Computed values

According to RPBE, diffusion of the pair of substitutional O and a vacancy on N sites along the Σ3 (112)[1-10] symmetric tilt grain boundary in rock-salt TiN (remark: not checked against measurements) has a segregation energy from the same defect in bulk TiN (negative if bound) of -0.97 eV.